Simulation summary

With optB88-vdW//r²SCAN+rVV10, we obtain for the reaction [C4H10N]H* + HfCp(NMe2)3 → [C4H10N]Hf(C5H5)(NMe2)2* + HNMe2 (HfCp(NMe2)3 = (cyclopentadienyl)tris(dimethylamido)hafnium) at a full inhibitor layer of butylamine (bound by BuNH2 → C4H11N*; 1.7 per nm²) on NH2/NH-terminated amorphous Si3N4 (4.3 NH2/nm², 4.3 NH/nm²) (1.16 nm² cell) (remark: not checked against measurements; an unconfirmed saddle; its edge-sharing tetrahedra may be unusually reactive; one patch of a glass that a learned potential made; other bonds change too; the slab has a lower form) an ETS relative to the separated reactants of -0.26 eV and an activation energy from the adsorbed state of 1.09 eV. Calculations on the reaction [C2H3O2]* + Ru(dmpd)2 → dmpd* + [C2H3O2]Ru(dmpd) (Ru(dmpd)2 = bis(2,4-dimethylpentadienyl)ruthenium) at a full inhibitor layer of acetic acid (bound by AcOH + OH* → C2H3O2* + H2O; 3.4 per nm²) on amorphous SiO2 with 4.1 OH/nm² (1.45 nm² cell) with optB88-vdW//r²SCAN+rVV10 (remark: not checked against measurements; a higher saddle may lie on the way; from a constrained structure, not a true saddle; one patch of a glass that a learned potential made; the slab has a lower form) yield an ETS relative to the separated reactants of 2.51 eV and an activation energy from the adsorbed state of 3.52 eV. Calculations on the reaction Hf(MeCp)2Me(OMe) → C14H19HfO* + H* (by C-H scission; Hf(MeCp)2Me(OMe) = methoxo(methyl)bis(methylcyclopentadienyl)hafnium) at a full inhibitor layer of ethanol (bound by EtOH → C2H5O* + ½ H2; 5.7 per nm²) on bare ruthenium(0001) (1.57 nm² cell) with optB88-vdW//r²SCAN+rVV10 (remark: not checked against measurements; an unconfirmed saddle) yield an ETS relative to the separated reactants of 1.02 eV, an activation energy from the adsorbed state of 1.86 eV and a ΔETS, inhibited minus uninhibited surface, each at its best site of 2.60 eV. Calculations on the reaction InCp → In* + C5H5* (InCp = (cyclopentadienyl)indium) on amorphous Al2O3 with 7.2 OH/nm² (1.11 nm² cell) with r²SCAN+rVV10 (remark: this method missed its lab check on barriers; a higher saddle may lie on the way; one patch of a glass that a learned potential made; other bonds change too; the slab has a lower form) yield an ETS relative to the separated reactants of -0.08 eV. Calculations on the reaction HfCl4 → HfCl3* + Cl* at a full inhibitor layer of butanethiol (bound by BuSH → C4H9* + S* + ½ H2; 2.7 per nm²), less one molecule per cell, on bare W(110) (1.48 nm² cell) with r²SCAN+rVV10 (remark: not checked against measurements; an unconfirmed saddle) yield an ETS relative to the separated reactants of -2.31 eV and a ΔETS, inhibited minus uninhibited surface, each at its best site of 0.71 eV.